Simulation summary

DFT (PBE) predicts that NbWGeSi3 [Pm] has a DOS within ~0.4 eV of E_F of 0.267 states/eV per atom.
DFT (PBE) gives InAl3As2P2 [C2] a cell volume per atom of 23.7 Å³/atom.
DFT (PBE) predicts that the MoPt2-type VNi2(001) surface (11.4 Å film) has a DOS within ~0.2 eV of E_F of 1.259 states/eV per atom.
PBE+D3(BJ) gives the CdSnSbBi(11-20) surface [R3m] (7.0 Å film) an electron work function of 4.40 eV.
DFT (LDA) gives WMo2S6 [Cm] a calculated energy band gap of 0.76 eV.
PBE+D3(BJ) predicts that the Ca2Au2Pb(100) surface [P4/mbm] (3.9 Å film) (remark: doubtful: it includes the strain energy of another functional's geometry) has a γ_surf of 1.07 J m-2.
rev-vdW-DF2 predicts that a two-dimensional (2D) nanosheet of CuSnO2 [P4mm] (1 layer) has an E_form of -0.90 eV atom⁻¹.
DFT (PBEsol) predicts that a neutral niobium-site vacancy in NbVC2 [R-3m] (28-atom cell) has a DOS within ~0.4 eV of E_F of 0.390 states/eV per atom.